DFT results

[r2SCAN meta-GGA] V₂Mo₃ (R3̄m): bulk modulus = 243 GPa